Simulation summary

Q: What does PET-OMat-S (machine-learned potential) give for ordered Hf0.25Zr0.75O2 [Amm2, no. 38] (+1.5% equibiaxial strain in (010))?
A: The E(ε) − E(0) is 3.922 meV/atom and the ⟨σ_∥⟩ (tension positive) is 3.493 GPa.

Task: estimate the MACE-MPA-0 (machine-learned potential) result for Be2ZnCdO4 [Pm, no. 6] (-1.5% strain along [100], no Poisson relaxation).
Answer: E(ε) − E(0) 1.566 meV/atom and axial stress under uniaxial loading (tensile positive) -3.358 GPa